At the r2SCAN level, CaCuScSeTe₂ [Cmcm] shows an electron density of states mass of 0.69 m_e, an effective density of conduction states at 300 K of 1.4e+19 per cm³, a distance to the next conduction band of 0.22 eV, a hole mass of 0.50 m_e, a hole density of states mass of 0.69 m_e and an effective density of valence states at 300 K of 1.4e+19 per cm³.